Calculated properties

Calculations on the reaction Mo((CH3)3CN)2(N(CH3)2)* → Mo((CH3)3CN)(N(CH3)2)* + (CH3)3CN* on Mo(111) with r2SCAN+rVV10//rev-vdW-DF2 (remark: this method puts whole depositions too far uphill) yield an energy of reaction with all species adsorbed separately of -0.70 eV.

Calculations on the dissociation of adsorbed CH2C(C)C into adsorbed CHC(C)C and H on Ru(10-15) with RPBE//rev-vdW-DF2 (remark: not checked against measurements) yield an energy of reaction with all species adsorbed separately of 0.70 eV.